Calculated properties

crystal & symmetry & functional & result \\
\hline
V₃Li₂Si₃O₁₀ & C2/c, #15 & r2SCAN+U & EFG Vzz (Li) 0.137 ×10²¹ V/m²; Li quadrupolar asymmetry parameter ηQ 0.89; magnitude of e²qQ/h at the Li site 0.133 MHz; max. NQR freq. (Li) 0.075 MHz \\
Ta5Ru4Rh & P4/mmm & r²SCAN & DOS(EF) (with SOC) 0.77 per eV per atom; E_coh with spin-orbit coupling 7.10 eV per atom \\
PuOTe & P4/nmm, #129 & r²SCAN & net spin moment 0.00 μ_B/atom \\
C₈H₁₄N₄O & P1̄, #2 & r2SCAN+rVV10 & H–N nearest-neighbor distance 1.02 Å; C–H nearest-neighbor distance 1.09 Å; C–O nearest-neighbor distance 1.24 Å; C–N nearest-neighbor distance 1.28 Å; C–C nearest-neighbor distance 1.49 Å \\
HfBiBa₂O₆ & I4/m, #87 & r²SCAN & mean atoms-in-molecules (AIM) basin volume for Ba 23.1 Å³; mean atoms-in-molecules (AIM) basin volume for Bi 14.6 Å³; mean atoms-in-molecules (AIM) basin volume for Hf 9.8 Å³; mean atoms-in-molecules (AIM) basin volume for O 14.2 Å³ \\
CuNb13O33 & C2/m & r²SCAN & effective hole mass parallel to b 1.8 m_e \\
GdTeI & Pmmn & r2SCAN+rVV10 & electron effective mass parallel to the layers 1.5 m_e; conduction-band density-of-states effective mass 2.7 m_e; effective conduction band density of states (300 K) 1.1e+20 cm⁻³; CB1–CB2 separation within the CBM spin channel 0.00 eV; hole effective mass mp* 0.66 m_e; in-plane hole effective mass 0.44 m_e \\
Cu3AuZn2 & C2/c & r²SCAN & DOS(EF) (with SOC) 0.33 per eV per atom \\